Crystal; System; Theory; Remark; Result
a-Al2O3 with a surface OH coverage of 7.2 per nm²; reaction OH* + APTES → C9H22NO3Si* + H2O (APTES = (3-aminopropyl)triethoxysilane), 1.11 nm² slab cell, gas phase at 10 Pa; transition-state theory on HSE06-D3(BJ)//r²SCAN+rVV10; "r2SCAN+rVV10 missed its lab check on sticking probabilities; a lower path may exist; crowded by its periodic images; one patch of a glass that a learned potential made; the slab has a lower form; with estimated vibrations"; "log10 of the net rate per site in s⁻¹, ignoring competing reactions (150 °C) -6.1; log10 of the net rate per site in s⁻¹, ignoring competing reactions (250 °C) -2.6; log10 of the net rate per site in s⁻¹, ignoring competing reactions (350 °C) -0.4; log10 of the net rate per site in s⁻¹, ignoring competing reactions (450 °C) -0.4"
gaseous Sr(O2CH)2; name: bis(formato)strontium; ωB97M-V without VV10//ωB97X-D3(BJ); -; dipole moment 0.05 D
amorphous In-Ga-Zn-O (In:Ga:Zn = 1:1:2); "O atom (of a hydroxyl; neighbours Zn at 2.03 Å (which has 4 O), Zn at 2.07 Å (4 O), In at 2.27 Å (6 O); H at 0.988 Å; 0.99 Å from the defect) at interstitial H (charge +1; as a hydroxyl; nearest metals Zn at 2.2 Å, Zn at 2.5 Å, Zn at 2.5 Å, In at 2.7 Å and Zn at 3.1 Å)"; LAK on r²SCAN geometries; "such values missed their lab check; a learned potential made the glass"; "quadrupole coupling C_Q of ¹⁷O -5.27 MHz; field-gradient asymmetry η 0.23"
Pt_2 on TiN(111) whose next N layer is fully replaced by F; lowest-energy configuration found, surface reaction allowed; r²SCAN+rVV10; "this method missed its lab check; may include a change of the surface itself; it reacts with the surface, and a lower structure may well be missing; an idealized termination"; "binding energy per atom against isolated adatoms (positive if bound) 0.77 eV; energy per atom relative to the bulk metal 1.61 eV; binding energy per atom against free atoms (positive if bound) 4.49 eV"